First-principles data

r²SCAN run on Sr3O2F (Cmcm, #63) finished: Im ε_inter at ħω = 0.5 eV = 0.06, Im ε_inter at ħω = 0.75 eV = 2.1, Im ε_inter at ħω = 1 eV = 5.8, Im ε_inter at ħω = 1.25 eV = 6.0, Im ε_inter at ħω = 1.5 eV = 1.6, Im ε_inter at ħω = 2 eV = 0.42